Calculated properties

According to HSE06 hybrid DFT, the (101̄10) surface plane of rhombohedral GeSb₂Se₄ (#166) (Se termination above Sb, from the bulk band edges) has an electron affinity of 4.15 eV.
At the r2SCAN meta-GGA level, the (100) surface plane of monoclinic BaZrGeO₅ (#15) (O termination above O and BaZrGeO, from the bulk band edges) shows an electron affinity of 2.23 eV.
At the r²SCAN+U level, the (110) surface plane of orthorhombic Cs₂KCoF₆ (#71) (KCoF₄ termination above F, from the bulk band edges) shows an electron affinity of 4.59 eV.
At the r²SCAN+rVV10 level, the (0001) surface plane of trigonal Sb₂Te₃ (#164) (Te termination above Sb, from the bulk band edges) shows an electron affinity of 4.31 eV.
According to r²SCAN+rVV10, the (111) surface of antifluorite Rb2S (Fm-3m) (ending in Rb over S, from the bulk band edges) has an electron affinity of 0.77 eV.
At the r²SCAN+U level, the (001) surface plane of tetragonal Sr₂MnMoO₆ (#87) (a half layer of Sr termination above O, from the bulk band edges) shows an electron affinity of 1.89 eV.
At the HSE06 hybrid DFT level, the (101) surface of CuRuF7 (Imma) (ending in 2 F over 2 F and 2 F, from the bulk band edges) shows an electron affinity of 7.44 eV.
At the HSE06 hybrid DFT level, the (100) surface plane of double perovskite Ba₂MgTeO₆ (MgTeO₄ termination above O, from the bulk band edges) shows an electron affinity of 3.18 eV.
According to HSE06 hybrid DFT, the (100) surface plane of cubic MgTiIrAl (#216) (a half layer of TiAl termination above MgIr, from the bulk band edges) has an electron affinity of 1.90 eV.
At the HSE06 hybrid DFT level, the (103) surface of Y2Si2O7 (P21/m) (ending in SiO2 over Y2O3, from the bulk band edges) shows an electron affinity of 0.40 eV.
According to r2SCAN meta-GGA, the (201̄) surface plane of monoclinic MoMn₂P₁₂ (#15) (P termination above P, P and P, from the bulk band edges) has an electron affinity of 5.24 eV.
According to HSE06 hybrid DFT, the (010) surface plane of orthorhombic BaLaAgTe₃ (#63) (Ba termination above 2 Te, from the bulk band edges) has an electron affinity of 2.05 eV.
At the r2SCAN meta-GGA level, the (110) surface of Zr(AsO4)F (C2/m) (ending in F over O, from the bulk band edges) shows an electron affinity of 4.11 eV.
At the r2SCAN meta-GGA level, the (001) surface plane of orthorhombic BaTiOF₄ (#57) (a half layer of OF₂ termination above BaTiF₂, from the bulk band edges) shows an electron affinity of 4.47 eV.
According to HSE06 hybrid DFT, the (102) surface of Mg2CdZnSe4 (I-42m) (ending in Mg2CdZnSe4 over Mg2CdZnSe4, from the bulk band edges) has an electron affinity of 3.89 eV.
According to r2SCAN meta-GGA, the (110) surface of GdY15O24 (C2) (ending in YO2 over Y2O2, YO2 and Y, from the bulk band edges) has an electron affinity of 0.68 eV.
At the r2SCAN meta-GGA level, the (011) surface plane of orthorhombic AgGaSeS (#24) (Ag termination above Se, from the bulk band edges) shows an electron affinity of 4.35 eV.
At the r²SCAN+rVV10 level, the (001) surface plane of monoclinic K₄Ge(P₂S₆)₂ (#15) (KS termination above 2 S, from the bulk band edges) shows an electron affinity of 3.18 eV.
At the HSE06 hybrid DFT level, the (110) surface plane of tetragonal ordered AlSb₀.₅P₀.₅ (#122) (Al termination above SbP, from the bulk band edges) shows an electron affinity of 3.79 eV.
At the HSE06 hybrid DFT level, the (010) surface plane of orthorhombic SrCaSn₂O₆ (#31) (2 O termination above SrO, from the bulk band edges) shows an electron affinity of 3.61 eV.
At the HSE06 hybrid DFT level, the (101) surface plane of beta-SnF₂ (#19) (Sn termination above F, from the bulk band edges) shows an electron affinity of 1.97 eV.
According to HSE06 hybrid DFT, the (110) surface plane of c-Zr₃N₄ (a half layer of Zr termination above ZrN, from the bulk band edges) has an electron affinity of 1.66 eV.
According to r2SCAN meta-GGA, the (110) surface plane of melilite-type Ba₂ZnGe₂OS₆ (a half layer of Zn termination above 2 S, from the bulk band edges) has an electron affinity of 3.34 eV.
According to HSE06 hybrid DFT, the (12-1) surface of Y11Nb3O24 (P1) (ending in O over O, O and 5 O, from the bulk band edges) has an electron affinity of 2.27 eV.